Simulation summary

According to LAK ΔSCF on r2SCAN geometries, a Zn atom (neighbours O at 1.95, 1.98, 2.16 and 2.28 Å; H at 1.77 Å; nearest metal In at 3.10 Å; 1.77 Å from the defect) at interstitial H (charge -1; as H on metal; nearest metals Zn at 1.8 Å, In at 1.8 Å, In at 2.7 Å, Zn at 3.3 Å and Zn at 3.3 Å) in amorphous In-Ga-Zn oxide (In:Ga:Zn = 3:2:1) (remark: not checked against measurements; a learned potential made the glass; usually not the lowest form at this charge; without the cell's charged background, about 0.2 eV higher per unit of positive charge) has a XPS chemical shift ΔEb of the Zn 2p level relative to its mean in the defect-free film of -0.24 eV.
At the LAK ΔSCF on r2SCAN geometries level, a Zn atom (neighbours O at 1.96, 1.99, 2.12 and 2.43 Å; H at 1.62 Å; nearest metal Ga at 2.78 Å; 1.62 Å from the defect) at an O vacancy with one H 2.1 Å away (charge -1; as H on metal; the missing O was bonded to 1 Ga and 2 Zn; the metals nearest to the vacant site are Zn at 1.4 Å, Ga at 1.6 Å, Zn at 2.8 Å, Zn at 3.4 Å and Zn at 3.6 Å) in amorphous form of InGaZnO₄ (remark: not checked against measurements; a learned potential made the glass; metals trap two of the electrons, and in HSE06 such forms are almost never as stable as charge +1; without the cell's charged background, about 0.2 eV higher per unit of positive charge) shows a XPS chemical shift ΔEb of the Zn 2p level relative to its mean in the defect-free film of -0.47 eV.
At the LAK ΔSCF on r2SCAN geometries level, a Zn atom (with a share of the trapped electrons; neighbours O at 1.98, 2.01 and 2.04 Å; nearest metal In at 2.56 Å; 1.89 Å from the defect) at an O vacancy holding one H (charge -1; as H on metal; the missing O was bonded to 2 In and 2 Zn; nearest metals Zn at 1.9 Å, In at 1.9 Å, Zn at 2.4 Å, In at 2.6 Å and Zn at 3.0 Å) in amorphous In-Zn-O with In:Zn = 1:2 (remark: not checked against measurements; a learned potential made the glass; it may ionize in a larger cell; metals trap two of the electrons, and in HSE06 such forms are almost never as stable as charge +1; without the cell's charged background, about 0.2 eV higher per unit of positive charge) shows a XPS chemical shift ΔEb of the Zn 2p level relative to its mean in the defect-free film of -0.24 eV.
At the r2SCAN ΔSCF level, the metal atom (of those within 4 Å) whose 1s level changes most at interstitial H (charge +1) in amorphous In-Ga-Zn-O (In:Ga:Zn = 2:1:1) (remark: not checked against measurements; a learned potential made the glass; without the cell's charged background, about 0.2 eV higher per unit of positive charge; some sites aren't minima in HSE06; some sites include a lasting rearrangement of the glass) shows a ΔEB(Zn 2p) relative to the Zn average in the defect-free film (mean of 7 sites where the atom is Zn) of 0.23 eV, a min. ΔBE(Zn 2p) (7 Zn sites, vs. mean Zn BE of the defect-free film) of -0.05 eV and a shift in Zn 2p core-electron binding energy (ΔCEBE) from the Zn average of the film without defects, maximum of 7 zinc sites of 0.67 eV.
According to LAK ΔSCF on r2SCAN geometries, a Zn atom (neighbours O at 1.98, 2.02 and 2.04 Å; H at 1.67 Å; nearest metal Zn at 2.86 Å; 1.67 Å from the defect) at an O vacancy holding one H (charge -1; as H on metal; the missing O was bonded to 1 Ga and 3 Zn; nearest metals Zn at 1.5 Å, Ga at 1.7 Å, Zn at 2.0 Å, Zn at 2.3 Å and Ga at 3.4 Å) in amorphous In-Ga-Zn oxide (In:Ga:Zn = 1:3:6) (remark: not checked against measurements; a learned potential made the glass; metals trap two of the electrons, and in HSE06 such forms are almost never as stable as charge +1; without the cell's charged background, about 0.2 eV higher per unit of positive charge) has a XPS chemical shift ΔEb of the Zn 2p level relative to its mean in the defect-free film of 0.46 eV.
According to HSE06 ΔSCF on r2SCAN geometries, a Zn atom (with a share of the trapped electrons; neighbours O at 1.92, 2.04 and 2.37 Å; nearest metal Ga at 2.51 Å; 3.38 Å from the defect) at interstitial H (charge -1; as a hydroxyl; nearest metals Zn at 2.5 Å, Ga at 2.5 Å, Zn at 2.5 Å, Ga at 2.6 Å and Ga at 3.0 Å) in amorphous Ga-Zn-O with Ga:Zn = 1:1 (remark: not checked against measurements; a learned potential made the glass; metals trap two of the electrons; includes a lasting rearrangement of the glass; without the cell's charged background, about 0.2 eV higher per unit of positive charge) has a XPS chemical shift ΔEb of the Zn 2p level relative to its mean in the defect-free film of -0.09 eV.
According to LAK ΔSCF on r2SCAN geometries, a Zn atom (with a share of the trapped electrons; neighbours O at 1.89, 1.95 and 2.11 Å; nearest metal Ga at 2.45 Å; 1.95 Å from the defect) at an O vacancy (charge 0; the missing O was bonded to 1 In, 1 Ga and 2 Zn; nearest metals Ga at 1.3 Å, Zn at 1.8 Å, Zn at 1.9 Å, In at 2.4 Å and In at 3.3 Å) in amorphous In-Ga-Zn-O (In:Ga:Zn = 2:3:1) (remark: not checked against measurements; a learned potential made the glass) has a XPS chemical shift ΔEb of the Zn 2p level relative to its mean in the defect-free film of -0.06 eV.
At the HSE06 ΔSCF on r2SCAN geometries level, a Zn atom (neighbours O at 1.96, 1.99, 2.04 and 2.04 Å; nearest metal Ga at 2.66 Å; 2.51 Å from the defect) at interstitial H (charge +1; as a hydroxyl; nearest metals Ga at 2.3 Å, Ga at 2.4 Å, Zn at 2.5 Å, Zn at 2.6 Å and Ga at 3.1 Å) in amorphous In-Ga-Zn oxide (In:Ga:Zn = 1:4:1) (remark: not checked against measurements; a learned potential made the glass; without the cell's charged background, about 0.2 eV higher per unit of positive charge) shows a XPS chemical shift ΔEb of the Zn 2p level relative to its mean in the defect-free film of 0.06 eV.
At the r2SCAN ΔSCF level, a Zn atom (neighbours O at 1.95, 2.05, 2.12 and 2.42 Å; H at 1.74 Å; nearest metal Ga at 2.96 Å; 1.74 Å from the defect) at an O vacancy with one H 2.3 Å away (charge -1; as H on metal; the missing O was bonded to 2 Ga and 1 Zn; the metals nearest to the vacant site are Ga at 1.6 Å, Ga at 1.8 Å, Zn at 2.5 Å, Zn at 2.9 Å and Zn at 3.3 Å) in amorphous Ga-Zn oxide (Ga:Zn = 1:5) (remark: not checked against measurements; a learned potential made the glass; metals trap two of the electrons, and in HSE06 such forms are almost never as stable as charge +1; without the cell's charged background, about 0.2 eV higher per unit of positive charge) shows a XPS chemical shift ΔEb of the Zn 2p level relative to its mean in the defect-free film of 0.00 eV.
At the HSE06 ΔSCF on r2SCAN geometries level, a Zn atom (neighbours O at 1.90, 1.95 and 1.98 Å; nearest metal Ga at 3.02 Å; 2.55 Å from the defect) at interstitial H (charge +1; as a hydroxyl; nearest metals Ga at 2.3 Å, Ga at 2.5 Å, Zn at 2.6 Å, Ga at 2.6 Å and Zn at 3.1 Å) in amorphous Ga-Zn-O with Ga:Zn = 5:1 (remark: not checked against measurements; a learned potential made the glass; without the cell's charged background, about 0.2 eV higher per unit of positive charge) shows a XPS chemical shift ΔEb of the Zn 2p level relative to its mean in the defect-free film of 0.72 eV.
According to HSE06 ΔSCF on r2SCAN geometries, a Zn atom (neighbours O at 1.86, 1.91 and 1.94 Å; nearest metal Zn at 2.76 Å; 2.15 Å from the defect) at an O vacancy (charge +2; the missing O was bonded to 3 Zn; nearest metals Zn at 2.1 Å, Zn at 2.7 Å, Zn at 2.7 Å, Ga at 3.2 Å and Zn at 3.3 Å) in amorphous Ga-Zn-O with Ga:Zn = 1:2 (remark: not checked against measurements; a learned potential made the glass; includes a lasting rearrangement of the glass; without the cell's charged background, about 0.2 eV higher per unit of positive charge) has a XPS chemical shift ΔEb of the Zn 2p level relative to its mean in the defect-free film of 0.71 eV.
At the r2SCAN ΔSCF level, a Zn atom (with a share of the trapped electrons; neighbours O at 1.90, 2.03 and 2.15 Å; nearest metal Ga at 2.41 Å; 1.73 Å from the defect) at an O vacancy (charge 0; the missing O was bonded to 2 In, 1 Ga and 1 Zn; nearest metals Zn at 1.7 Å, Ga at 2.0 Å, In at 2.4 Å, In at 2.6 Å and Ga at 3.2 Å) in amorphous In-Ga-Zn-O (In:Ga:Zn = 4:1:1) (remark: not checked against measurements; a learned potential made the glass) shows a XPS chemical shift ΔEb of the Zn 2p level relative to its mean in the defect-free film of 0.29 eV.
According to LAK ΔSCF on r2SCAN geometries, a Zn atom (neighbours O at 1.83, 2.02, 2.07 and 2.07 Å; nearest metal Zn at 2.60 Å; 2.44 Å from the defect) at interstitial H (charge +1; as a hydroxyl; nearest metals Zn at 2.4 Å, Zn at 2.4 Å, Zn at 2.5 Å, Zn at 2.7 Å and In at 2.7 Å) in amorphous In-Ga-Zn-O (In:Ga:Zn = 1:1:4) (remark: not checked against measurements; a learned potential made the glass; without the cell's charged background, about 0.2 eV higher per unit of positive charge) has a XPS chemical shift ΔEb of the Zn 2p level relative to its mean in the defect-free film of 0.54 eV.
According to LAK ΔSCF on r2SCAN geometries, a Zn atom (with a share of the trapped electrons; neighbours O at 1.87 and 2.00 Å; nearest metal Zn at 2.35 Å; 1.99 Å from the defect) at an O vacancy holding one H (charge -1; as H on metal; the missing O was bonded to 1 In and 3 Zn; nearest metals Zn at 1.9 Å, Zn at 2.0 Å, Zn at 2.1 Å, In at 2.6 Å and Zn at 3.1 Å) in amorphous In-Zn-O with In:Zn = 1:5 (remark: not checked against measurements; a learned potential made the glass; metals trap two of the electrons, and in HSE06 such forms are almost never as stable as charge +1; without the cell's charged background, about 0.2 eV higher per unit of positive charge) has a XPS chemical shift ΔEb of the Zn 2p level relative to its mean in the defect-free film of 0.49 eV.
According to r2SCAN ΔSCF, a Zn atom (neighbours O at 1.86, 1.87 and 1.94 Å; nearest metal Zn at 3.03 Å; 2.13 Å from the defect) at an O vacancy (charge +2; the missing O was bonded to 1 In and 3 Zn; nearest metals Zn at 2.1 Å, Zn at 2.1 Å, In at 2.5 Å, Zn at 2.8 Å and In at 3.3 Å) in amorphous In-Zn-O with In:Zn = 1:3 (remark: not checked against measurements; a learned potential made the glass; without the cell's charged background, about 0.2 eV higher per unit of positive charge) has a XPS chemical shift ΔEb of the Zn 2p level relative to its mean in the defect-free film of 0.82 eV.
According to HSE06 ΔSCF, a Zn atom (bonded to 4 O at 1.95 to 2.17 Å and 1 F at 2.11 Å; bonded to the added F; 4.0 Å into the amorphous InGaZnO4 from the interface) at Sn on Ga's site with added F (charge 0; 2.8 Å into the amorphous InGaZnO4 from the interface) in a stack of amorphous Al2O3 on amorphous InGaZnO4 (remark: atoms' shifts narrowly missed their lab check; one small model of the interface; includes a wider rearrangement of the stack) has a Zn 2p XPS peak shift toward higher binding energy from the average position inside the amorphous InGaZnO₄ before the defect is introduced of -0.36 eV.
According to PBEsol ΔSCF on HSE06 geometries, a Zn atom (bonded to 4 O at 1.98 to 2.22 Å; 2.5 Å from the defect's centre; 1.2 Å into the amorphous Al2O3 from the interface) at N on O's site with added H (charge +5; spin moment 1 μB; 1.1 Å into the amorphous InGaZn4O7 from the interface) in a stack of amorphous Al₂O₃ film on amorphous InGaZn₄O₇ (remark: atoms' shifts narrowly missed their lab check; one small model of the interface; the mean of any spin-split line; includes a wider rearrangement of the stack; atoms move off their sites) has a Zn 2p chemical shift relative to the same atom in the absence of the defect of 1.89 eV.
At the PBEsol ΔSCF on HSE06 geometries level, a Zn atom (bonded to 4 O at 1.89 to 2.10 Å; 1.3 Å from the defect's centre; 2.1 Å into the amorphous InGa3Zn2O8 from the interface) at a Ga vacancy with added H (charge -2; 1.6 Å into the amorphous InGa3Zn2O8 from the interface) in a stack of amorphous Al₂O₃ film on amorphous InGa₃Zn₂O₈ (remark: atoms' shifts narrowly missed their lab check; one small model of the interface; includes a wider rearrangement of the stack; atoms move off their sites) shows a Zn 2p XPS peak shift toward higher binding energy from the average position inside the amorphous InGa₃Zn₂O₈ before the defect is introduced of -0.72 eV, a zinc 2p chemical shift excluding final-state screening, referred to the average photoemission line inside the amorphous InGa₃Zn₂O₈ film without the defect of -0.89 eV and a total minus initial-state Zn 2p BE shift, both measured from the mean line inside the amorphous InGa₃Zn₂O₈ with the defect absent of 0.17 eV.
At the LAK ΔSCF on r2SCAN geometries level, a Zn atom (with a share of the trapped electrons; neighbours O at 1.92, 2.07 and 2.34 Å; nearest metal In at 2.53 Å; 4.04 Å from the defect) at interstitial H (charge -1; as a hydroxyl; nearest metals Zn at 2.3 Å, Zn at 2.4 Å, Ga at 2.6 Å, Zn at 2.8 Å and Ga at 3.1 Å) in amorphous In-Ga-Zn-O (In:Ga:Zn = 1:2:1) (remark: not checked against measurements; a learned potential made the glass; metals trap two of the electrons, and in HSE06 such forms are almost never as stable as charge +1; without the cell's charged background, about 0.2 eV higher per unit of positive charge) shows a XPS chemical shift ΔEb of the Zn 2p level relative to its mean in the defect-free film of 0.15 eV.
According to r2SCAN ΔSCF on HSE06 geometries, a Zn atom (bonded to 3 O at 2.01 to 2.15 Å and 1 In at 2.65 Å; 1.7 Å from the defect's centre; 0.1 Å into the amorphous In3GaZn2O8 from the interface) at an O vacancy (charge 0; 0.4 Å into the amorphous HfO2 from the interface) in a stack of amorphous HfO2 on amorphous In3GaZn2O8 (remark: atoms' shifts narrowly missed their lab check; one small model of the interface) has a Zn 2p XPS peak shift toward higher binding energy from the average position inside the amorphous In₃GaZn₂O₈ before the defect is introduced of -0.07 eV.
At the PBEsol ΔSCF on r2SCAN geometries level, a pair made of Zr substituting for Al and Zn substituting for Al in AlN (charge 0, atom: Zn with 4 N at 2.00 to 2.06 Å, part of the defect) (remark: such values missed their lab check, which had only other elements) shows a Zn 2p core-level shift with respect to Zn_Al in the -1 charge state of 0.61 eV.
According to LAK ΔSCF on r2SCAN geometries, a metal with a share of the trapped electrons at an O vacancy (charge 0) in amorphous In-Zn-O with In:Zn = 1:1 (remark: not checked against measurements; a learned potential made the glass; some sites may ionize in a larger cell; some sites include a lasting rearrangement of the glass) has a ΔEB(Zn 2p) relative to the Zn average in the defect-free film (mean of 10 sites where the atom is Zn) of 0.15 eV, a min. ΔBE(Zn 2p) (10 Zn sites, vs. mean Zn BE of the defect-free film) of -0.17 eV, a shift in Zn 2p core-electron binding energy (ΔCEBE) from the Zn average of the film without defects, maximum of 10 zinc sites of 0.45 eV and a 1-standard-deviation spread of the Zn 2p XPS chemical shift over the 10 sites at which that atom is zinc of 0.21 eV.
At the HSE06 ΔSCF on r2SCAN geometries level, Ge substituting for Zn in ZnSe (charge +2, atom: Zn with 4 Se at 2.42 to 2.57 Å, 4.1 Å from the defect) (remark: such values missed their lab check, which had only other elements) shows a Zn 2p binding energy shift with respect to the pristine bulk of 0.77 eV.
According to HSE06 ΔSCF on r2SCAN geometries, a Zn atom (neighbours O at 1.93, 1.97 and 2.05 Å; H at 1.63 Å; nearest metal Ga at 2.71 Å; 1.63 Å from the defect) at interstitial H (charge -1; as H on metal; nearest metals Zn at 1.6 Å, Ga at 1.9 Å, Ga at 2.9 Å, Ga at 2.9 Å and Ga at 3.0 Å) in amorphous Ga-Zn-O with Ga:Zn = 2:1 (remark: not checked against measurements; a learned potential made the glass; usually not the lowest form at this charge; without the cell's charged background, about 0.2 eV higher per unit of positive charge) has a XPS chemical shift ΔEb of the Zn 2p level relative to its mean in the defect-free film of -0.38 eV.
According to r2SCAN ΔSCF, the nearest metal to an H on metal at an O vacancy holding two H (charge 0) in amorphous In-Ga-Zn oxide (In:Ga:Zn = 1:1:2) (remark: not checked against measurements; a learned potential made the glass; some sites include a lasting rearrangement of the glass) has a shift in Zn 2p core-electron binding energy (ΔCEBE) from the Zn average of the film without defects, maximum of 7 zinc sites of 0.48 eV and a 1-standard-deviation spread of the Zn 2p XPS chemical shift over the 7 sites at which that atom is zinc of 0.35 eV.
According to r2SCAN ΔSCF, a pair made of a vacant S site and a vacant S site in zinc blende ZnS in #216 (charge 0, atom: Zn with 2 S at 2.41 to 2.47 Å and 2 Zn at 2.64 to 2.86 Å, part of the defect) (remark: such values missed their lab check, which had only other elements) has a Zn 2p binding energy shift with respect to the pristine bulk of 0.30 eV, a Zn 2p BE shift due to initial-state effects, relative to the perfect lattice of 0.43 eV and a final-state contribution to the Zn 2p core-level shift relative to the perfect crystal of -0.13 eV.
At the HSE06 ΔSCF on r2SCAN geometries level, the metal atom (of those within 4 Å) whose 1s level changes most at an O vacancy (charge +2) in amorphous In-Ga-Zn oxide (In:Ga:Zn = 3:1:1) (remark: not checked against measurements; a learned potential made the glass; without the cell's charged background, about 0.2 eV higher per unit of positive charge; some sites include a lasting rearrangement of the glass) shows a ΔEB(Zn 2p) relative to the Zn average in the defect-free film (mean of 8 sites where the atom is Zn) of 0.64 eV, a min. ΔBE(Zn 2p) (8 Zn sites, vs. mean Zn BE of the defect-free film) of 0.13 eV, a shift in Zn 2p core-electron binding energy (ΔCEBE) from the Zn average of the film without defects, maximum of 8 zinc sites of 1.05 eV, a mean Zn 2p core-level binding-energy shift over the 3 sites bonded to 3 O (relative to the Zn mean in the defect-free film) of 0.79 eV and a mean Zn 2p core-level binding-energy shift over the 5 sites bonded to 4 O (relative to the Zn mean in the defect-free film) of 0.56 eV.